First-principles data

According to HSE06, interstitial Fe in ZrSiO4 (I41/amd) (in the lowest form on its migration path) (remark: the supercell may bias an open shell's anisotropy; not checked against measurements) has a lowest diagonal component of the elastic dipole tensor in its principal axes, for charge state +3 and a Fermi level at the valence band edge (positive if it swells the crystal) of 13.1 eV, an intermediate principal value of the force dipole tensor (elastic dipole, positive for dilation of the crystal) in the +3 charge state, EF at the valence band top of 13.4 eV and a most positive principal value of the elastic dipole tensor for charge state +3, Fermi level pinned at the VBM (positive for an expansive defect) of 23.3 eV.
According to DD-r²SCAN, As_i in diamond (C) (in the lowest-energy configuration along its migration path) (remark: a rival form or path lies close; the same calculation in r2SCAN missed its lab check) has a lowest diagonal component of the elastic dipole tensor in its principal axes, for charge state -1 and a Fermi level at the valence band edge (positive if it swells the crystal) of 42.7 eV, an intermediate principal value of the force dipole tensor (elastic dipole, positive for dilation of the crystal) in the -1 charge state, EF at the valence band top of 55.5 eV and a most positive principal value of the elastic dipole tensor for charge state -1, Fermi level pinned at the VBM (positive for an expansive defect) of 98.1 eV.
At the HSEsol level, the Ca_Y–Hf_Y pair in cubic Y2O3 (lowest-energy configuration for each charge state) (remark: not checked against measurements) shows a lowest principal elastic dipole moment at charge 0 (positive sign: defect expands the lattice) of -7.3 eV, an intermediate eigenvalue of the elastic dipole tensor in charge state 0 (positive for lattice expansion) of -5.7 eV and a P1 in the 0 charge state (elastic dipole principal values ordered P1 ≥ P2 ≥ P3, positive for dilatation of the crystal) of -3.9 eV.
According to r²SCAN, the Cl_C–Sc_Si pair in 4H-SiC (lowest-energy configuration for each charge state) (remark: not checked against measurements) has a lowest diagonal component of the elastic dipole tensor in its principal axes, for charge state +1 and a Fermi level at the valence band edge (positive if it swells the crystal) of 11.5 eV, an intermediate principal value of the force dipole tensor (elastic dipole, positive for dilation of the crystal) in the +1 charge state, EF at the valence band top of 36.2 eV and a most positive principal value of the elastic dipole tensor for charge state +1, Fermi level pinned at the VBM (positive for an expansive defect) of 37.6 eV.
At the HSE06 level, B on Ga's site next to Sc on Ga's site in wurtzite GaN (P63mc) (in its lowest form at each charge) (remark: not checked against measurements) shows a lowest diagonal component of the elastic dipole tensor in its principal axes, for charge state +1 and a Fermi level at the valence band edge (positive if it swells the crystal) of -6.6 eV, an intermediate principal value of the force dipole tensor (elastic dipole, positive for dilation of the crystal) in the +1 charge state, EF at the valence band top of -3.5 eV and a most positive principal value of the elastic dipole tensor for charge state +1, Fermi level pinned at the VBM (positive for an expansive defect) of 8.3 eV.
According to r²SCAN, the P_Si–P_Si pair in zircon-type HfSiO4 (lowest-energy configuration for each charge state) (remark: not checked against measurements) has a lowest principal elastic dipole moment at charge 0 (positive sign: defect expands the lattice) of 2.5 eV, an intermediate eigenvalue of the elastic dipole tensor in charge state 0 (positive for lattice expansion) of 3.1 eV and a P1 in the 0 charge state (elastic dipole principal values ordered P1 ≥ P2 ≥ P3, positive for dilatation of the crystal) of 6.9 eV.
At the HSEsol level, the Sb_Ge–V_Ge pair in tetragonal GeO2 (lowest-energy configuration for each charge state) (remark: not checked against measurements) shows a lowest diagonal component of the elastic dipole tensor in its principal axes, for charge state -3 and a Fermi level at the valence band edge (positive if it swells the crystal) of 13.5 eV, an intermediate principal value of the force dipole tensor (elastic dipole, positive for dilation of the crystal) in the -3 charge state, EF at the valence band top of 20.0 eV and a most positive principal value of the elastic dipole tensor for charge state -3, Fermi level pinned at the VBM (positive for an expansive defect) of 25.6 eV.
At the HSE06 level, the Ge_La–Si_La pair in hexagonal La2O3 (lowest-energy configuration for each charge state) (remark: not checked against measurements) shows a lowest principal elastic dipole moment at charge 0 (positive sign: defect expands the lattice) of -18.0 eV, an intermediate eigenvalue of the elastic dipole tensor in charge state 0 (positive for lattice expansion) of -12.4 eV and a P1 in the 0 charge state (elastic dipole principal values ordered P1 ≥ P2 ≥ P3, positive for dilatation of the crystal) of 2.8 eV.
At the r²SCAN level, Ca on Sc's site next to a vacancy of Sc in cubic Sc2O3 (Ia-3) (in the lowest form on its migration path) (remark: the pair may not be bound; a rival form or path lies close; not checked against measurements) shows a lowest diagonal component of the elastic dipole tensor in its principal axes, for charge state -4 and a Fermi level at the valence band edge (positive if it swells the crystal) of 17.9 eV, an intermediate principal value of the force dipole tensor (elastic dipole, positive for dilation of the crystal) in the -4 charge state, EF at the valence band top of 20.5 eV and a most positive principal value of the elastic dipole tensor for charge state -4, Fermi level pinned at the VBM (positive for an expansive defect) of 28.8 eV.
At the HSE06 level, the Al_Si–B_Si pair in β-Si3N4 (lowest-energy configuration for each charge state) (remark: the supercell may bias an open shell's anisotropy; not checked against measurements) shows a lowest diagonal component of the elastic dipole tensor in its principal axes, for charge state -1 and a Fermi level at the valence band edge (positive if it swells the crystal) of -5.8 eV, an intermediate principal value of the force dipole tensor (elastic dipole, positive for dilation of the crystal) in the -1 charge state, EF at the valence band top of -4.2 eV and a most positive principal value of the elastic dipole tensor for charge state -1, Fermi level pinned at the VBM (positive for an expansive defect) of -0.8 eV.
According to r²SCAN, the Si_Ga–Si_Ga pair in GaP (lowest-energy configuration for each charge state) (remark: not checked against measurements) has a lowest diagonal component of the elastic dipole tensor in its principal axes, for charge state +1 and a Fermi level at the valence band edge (positive if it swells the crystal) of -7.7 eV, an intermediate principal value of the force dipole tensor (elastic dipole, positive for dilation of the crystal) in the +1 charge state, EF at the valence band top of -7.0 eV and a most positive principal value of the elastic dipole tensor for charge state +1, Fermi level pinned at the VBM (positive for an expansive defect) of 5.8 eV.
According to r²SCAN, the Li_Al–Mg_Al pair in AlN (lowest-energy configuration for each charge state) (remark: the pair may not be bound; not checked against measurements) has a lowest diagonal component of the elastic dipole tensor in its principal axes, for charge state -2 and a Fermi level at the valence band edge (positive if it swells the crystal) of -6.5 eV, an intermediate principal value of the force dipole tensor (elastic dipole, positive for dilation of the crystal) in the -2 charge state, EF at the valence band top of 21.6 eV and a most positive principal value of the elastic dipole tensor for charge state -2, Fermi level pinned at the VBM (positive for an expansive defect) of 21.8 eV.